DFT results

the 4H polytype of SiC (P6₃mc) with nitrogen substituted for 6.25% of its silicon atoms (3.0×10²¹ dopants per cm³) (periodic array of neutral dopants, site beside 4 C (quasi-cubic), at the undoped r2SCAN lattice, site symmetry m, no spin-orbit coupling) was studied in r2SCAN meta-GGA (remark: not checked against measurements; another form is close in energy, and other methods may prefer it; the valence band edge is ill-defined), where its shift on doping of the fourth-lowest level into which the valence band edge splits (minority spin) equals 1.334 eV and its spectral weight of the fourth-lowest level into which the valence band edge splits (minority spin) equals 17 %.